Within r2SCAN + T-matrix and Boltzmann transport, the N_O defect in B4 zinc monoxide (charge state 0, 1 unpaired electron, defect density 1e20 cm⁻³, isotropic average) (remark: this method missed its lab check; leaves out scattering by the defect's spin or reorientation; the change in the bonds probably reaches beyond the atoms calculated) is found to have a relative reduction in κph (300 K) of 13 % and an increase in inverse thermal conductivity at 300 K of 3.1 m K/kW. The Mn_i defect in 3C-carborundum (charge state +2, 5 unpaired electrons, free-carrier scattering neglected, defect concentration 1 × 10²⁰ cm⁻³) was studied in r2SCAN + T-matrix and Boltzmann transport (remark: this method missed its lab check on dopants that give free carriers; the defect's scattering is probably a little low; leaves out scattering by the defect's spin or reorientation; may not be converged in the phonon mesh), where its relative reduction in κph (300 K) equals 56 % and its increase in inverse thermal conductivity at 300 K equals 2.5 m K/kW.